First-principles data

DFT-LDA run on V2SnMoO8 (Immm) finished: magnetization M = 0.27 μB per atom
GGA-PBEsol run on ordered Al0.25Ga0.75P0.75As0.25 (Amm2) finished: enthalpy of mixing ΔH_mix from the Amm2 end members Ga4P3As and Al4P3As = -1.529 meV/atom
GGA-PBEsol run on MoN (P63/mmc), neutral C interstitial, 32-atom cell, Mo-rich finished: ΔEf = 3.65 eV
HSE06@PBE run on SnS2 (Fd-3m), (001) surface, 5.2 Å film finished: calculated E_gap = 2.22 eV; vs measured: bulk SnS2 (2H): band gap 2.18 eV
GGA-PBEsol run on marshite (CuI), (110) slab, t_film = 14.7 Å finished: E_vac − E_CBM = 3.21 eV; vs measured: CuI (F-43m): electron affinity 3 eV
SCAN run on Cs2PdBr4 (P4/mmm), Te substituting for Br, 1 in 16 finished: total spin moment per cell = 1 μ_B, largest atomic spin magnetic moment = 0.440 μ_B
MS2 run on Li3Ga2 (R-3m), (0001) slab, t_film = 9.2 Å (remark: doubtful: it includes the strain energy of another functional's geometry) finished: surface energy = 1.98 J/m2
r²SCAN+rVV10 run on ordered W0.25Mo0.75STe (P3m1), neutral missing Te atom (v_Te) (site 3 of 4), supercell of 36 atoms (remark: doubtful) finished: calculated E_gap (HOMO-LUMO) = 0.000 eV
GGA-PBE run on Cs2Au2Br3Cl3 (Fmm2), (110) surface, 8.0 Å film (remark: doubtful: the k-mesh, or the interpolation on it, may be too coarse) finished: calculated direct band gap = 1.226 eV
GGA-PBE run on MgCu2SnTe4 (I-4) finished: unit-cell edge length a = 6.261 Å, c-axis length = 12.53 Å
MACE-MPA-0 (machine-learned potential) run on YSc2In2N5 (R3m), neutral Y-on-In antisite defect (Y_In) (site 1 of 2), supercell size: 30 atoms, reference: pure elements finished: ΔEf = -4.14 eV
rSCAN run on rutile (TiO2), (110) slab, t_film = 16.2 Å finished: E_vac − E_CBM = 5.68 eV; vs measured: TiO2 (rutile, P42/mnm): electron affinity 3.9 eV (approximate)
GGA-PBEsol run on wurtzite InSb (P63mc), (11-20) surface, 4.6 Å film finished: surface energy = 0.36 J/m2
GGA-PBE run on TiRuGe, (001) slab, roughly 12 angstroms thick, using the ordered phase's crystallographic axes, outermost titanium atoms replaced by silicon finished: work function Φ = 4.95 eV
GGA-PBEsol run on wolframite-type ScTaO4 (P2/c), (001) surface, 5.1 Å film finished: surface energy = 1.32 J/m2
GGA-PBE run on CaWO4 (I4_1/amd) finished: static dielectric constant κ = 8.9; vs measured: CaWO4 (I41/a): static permittivity 10 (ceramic, microwave frequency)